First-principles data

| compound | theory | remark | thermodynamic threshold (T = 0 K) [eV] |
|---|---|---|---|
| electron-induced loss of a singly charged fluorine cation from gas-phase MoF5(NH2) leaving neutral MoF4(NH2) and 2 free electrons | PBE0-D3(BJ)//ωB97X-D3(BJ) | not checked against measurements | 20.53 |